First-principles data

We ran PBEsol ΔSCF on r2SCAN+rVV10 geometries on a surface Al atom (bonded to F and 3 O, and to Cl of the adsorbate; 1.6 Å below the adsorbate-free surface's top heavy atom) beside intact adsorbed AlMe2Cl on amorphous Al2O3 with 7.2 F per nm² (coverage 0.90 per nm²) (remark: its lab check passed, but had no case like this; one small patch, and a learned potential made the glass; the surface is metastable, as it has a lower form; a bond of the surface opens) and found that its binding energy offset of the aluminum 2p3/2 photoemission peak from the substrate's own peak is 0.51 eV.